HSE06 run on amorphous AlO (atomic ratio Al:O = 40:60), platinum-for-aluminum substitution, average over sites (remark: this method missed its lab check; a learned potential made the glass) finished: vertical transition level (-1 → 0) relative to the valence band maximum = 0.96 eV, vertical transition level (-1 → 0), depth below the conduction band minimum = 4.50 eV, vertical transition level (-2 → -1) relative to the valence band maximum = 2.27 eV, vertical transition level (-2 → -1), depth below the conduction band minimum = 3.20 eV, vertical transition level (-3 → -2) relative to the valence band maximum = 2.54 eV, vertical transition level (-3 → -2), depth below the conduction band minimum = 2.92 eV